Calculated properties

r2SCAN molecular dynamics run on Mo(110)(2×1)-O at half-monolayer coverage, threefold-hollow sites, one impact of a neutral 35 eV Ar atom, polar angle 0°, aim offset 0.1 Å from the middle of the largest open gap between the top atoms, incoming line 1.57 Å from Mo (0.1 Å below top) and 1.60 Å from Mo (0.1 Å below top), 0 K substrate, at the moment the projectile feels the largest force (remark: one trajectory, not a mean) finished: force on the projectile = 24.6 eV/Å, distance from the projectile to the nearest Mo atom = 1.77 Å, depth of the projectile (below the host's highest atom, negative above it) = 0.64 Å, kinetic energy of the projectile = 0.49 eV
r2SCAN molecular dynamics run on Si(100)-(2×1):Cl with one Cl per dimer Si atom, one impact of a neutral 25 eV Ne atom, normal incidence, aimed 0.1 Å from the highest Si atom, on a line passing 0.75 Å from an Cl 1.9 Å above the top and 0.10 Å from an Si at the top, slab at 0 K, at the moment of greatest force on the projectile (remark: one trajectory, not a mean) finished: force on the projectile = 35.3 eV/Å, distance from the projectile to the nearest Cl atom = 1.40 Å, depth of the projectile (below the host's highest atom, negative above it) = -2.89 Å, kinetic energy of the projectile = 9.46 eV
r2SCAN molecular dynamics run on 1L-MoS2, one impact of a neutral 5 eV F atom, incident along the normal, aimed at a point 0.1 Å from the highest Mo atom, on a line that passes 1.77 Å from S at the top and 1.80 Å from S at the top, slab at 0 K, at the moment of the greatest force on the projectile (remark: one trajectory, not a mean) finished: force on the projectile = 10.6 eV/Å, distance from the projectile to the nearest S atom = 1.41 Å, depth of the projectile (below the host's highest atom, negative above it) = -0.95 Å, kinetic energy of the projectile = 0.32 eV
r2SCAN molecular dynamics run on (100) face of MgO with no adsorbed species, one impact of a neutral 35 eV Ar atom, incident along the normal, aimed at a point 0.1 Å from the highest Mg atom, on a line that passes 0.10 Å from Mg at the top and 0.09 Å from O 2.1 Å below the top, slab at 0 K, at the moment of the greatest force on the projectile (remark: one trajectory, not a mean) finished: force on the projectile = 59.2 eV/Å, distance from the projectile to the nearest Mg atom = 1.43 Å, depth of the projectile (below the host's highest atom, negative above it) = -1.20 Å